We ran r2SCAN+rVV10 on the band of the Hf-O stretch of OH bonded to Hf (mixed with the motion of the slab's own bonds; the higher in wavenumber of 2 such; one mode per cell) at the reacting site before the step O-Hf(C5H5)(OH)2* + H2O → O-Hf(OH)3* + CpH (earlier: HfCp(NMe2)3 binds at O-H and loses NMe2 as HNMe2, then H2O replaces the grafted group's NMe2 with OH, releasing HNMe2 (twice)) on OH-terminated α-cristobalite SiO2(101) with 4.9 single Si-OH groups per nm² (1.6 nm² cell) (remark: such values missed their lab check in r2SCAN+rVV10; less sure, as it couples to atoms that were held) and found that its harmonic frequency ω is 676 cm^-1.